| Compound | Symmetry | System | Method | Remark | Result |
|---|---|---|---|---|---|
| BiSc$_3$S$_6$ | Pnma, no. 62 | - | DFT (r2SCAN) | - | shear modulus 32 GPa; Young's modulus 82 GPa |
| MnV$_2$O$_5$ | Cmcm, no. 63 | - | r2SCAN+rVV10 | - | volume 11.2 Å³ per atom |
| cristobalite-like GeSe$_2$ | I$\bar{4}$2d, no. 122 | point defect P$_{\mathrm{i}}$ | r2SCAN+rVV10, against HSE06's band edges | - | defect's donor level, below the conduction-band bottom 1.49 eV; defect's acceptor level, above the valence-band top 0.89 eV; defect's deepest level, from the nearer band edge 0.89 eV |
| ZnAlAsS | R3m, no. 160 | - | HSE06 with spin-orbit coupling where it matters, averaged at 300 K, over all directions | - | mean hole mass in HSE06 0.45 mₑ |
| MnPd$_4$ | Cmmm, no. 65 | - | DFT (r2SCAN) | - | calculated band gap 0.00 eV |
| Pd9GaSn2 | I4mm | - | DFT (r2SCAN) | - | magnetic moment 0.00 μB per atom |
| beta-Nb$_2$N | - | (20$\bar{2}$1) surface plane | DFT (PBEsol) | - | surface energy 2.93 J/m² |
| CuAg24Sn7 | Imm2 | dilute Cu solute | DFT (r2SCAN) | with the Cu on Ag | heat of solution of the dopant 0.34 eV; heat of solution of the dopant at saturation 0.34 eV; change of volume by one atom of the dopant -5.8 Å³; binding energy of the dopant with a vacancy 0.03 eV |